When Sc3TeSe (space group P21/m) is calculated with r2SCAN meta-GGA, the formation energy per atom is -1.21 eV atom⁻¹.
When hexagonal Ge2Te3 (space group P63/mcm) (ISPIN = 1) is calculated with r2SCAN+rVV10, the formation energy per atom is -0.02 eV atom⁻¹.
When tetragonal La3YCr4O16 (lanthanum yttrium chromium oxide) (space group P-4m2) is calculated with r2SCAN+U, the formation energy per atom is -2.77 eV atom⁻¹.
When orthorhombic KScC2N4 (space group Pbcn) is calculated with r2SCAN meta-GGA, the formation energy per atom is -0.85 eV atom⁻¹.
When Ta3NbV6Ge2 (space group P3m1) is calculated with r2SCAN meta-GGA, the formation energy per atom is -0.28 eV atom⁻¹.
When monoclinic Zr5O2 (zirconium oxide) (space group C2/c) is calculated with r2SCAN meta-GGA, the formation energy per atom is -1.72 eV atom⁻¹.
We ran HSE06 hybrid DFT on tetragonal VMoO5 (vanadium molybdenum oxide) (space group P4/nmm) and found that its formation energy per atom is -2.22 eV atom⁻¹.
When monoclinic InSb3S6 (space group C2/m) is calculated with r2SCAN+rVV10, the formation energy per atom is -0.36 eV atom⁻¹.